1. O-site N with added H close to the a-Al₂O₃/a-InGaZn₄O₇ interface, distance from interface 1 into the amorphous InGaZn₄O₇: 2.2 Å: DFT-r2SCAN (remark: one site in one model; a metastable level in HSE06; the glass itself may hold the carrier; the passivant doesn't stay bonded at the defect; its depth differs with its charge; the same calculation in HSE06 missed its lab check) E(+2/+1) − EV, with EV of amorphous InGaZn₄O₇ 0.00 eV, E(+1/0) − EV, with EV of amorphous InGaZn₄O₇ 0.52 eV
2. C interstitial near the amorphous HfO₂/amorphous InGaZn₄O₇ interface, 0.4 Å from interface 2 on the a-HfO₂ side, q = +4: 3 O neighbours, q = +2: 2 O + 1 Zn neighbours: DFT-HSE06 (remark: one site in one model; a metastable level; not converged with the cell's size; this method missed its lab check) E(+3/+2) − EV, with EV of amorphous InGaZn₄O₇ 2.10 eV, thermodynamic transition level (+3/+2), energy below the conduction band minimum of amorphous InGaZn₄O₇ 0.37 eV, E(+3/+2) − EV, with EV of amorphous HfO₂ 2.11 eV, thermodynamic transition level (+3/+2), energy below the conduction band minimum of amorphous HfO₂ 3.45 eV